DFT results

Crystal	System	Method	Remark	ΔΦe, positive for increasing effective work function [eV]
N vacancy in a TiN(001)/monoclinic ZrO2(010)/TiN(001) stack	interface 1, first electrode layer from the oxide, 5 titanium neighbours, N = 9.2×10¹³ cm⁻²	GGA-PBEsol	one site in one model; the oxide holds a little charge at the Fermi level; only its sign was checked against measurements	-0.05
La_Hf in the W(110)–m-HfO2(010)–W(110) capacitor stack	2.6 Å from the outermost electrode plane at interface 1, site bonded to 5 O, 9.4×10¹³ cm⁻²	r²SCAN	one site in one model; only its sign was checked against measurements	0.07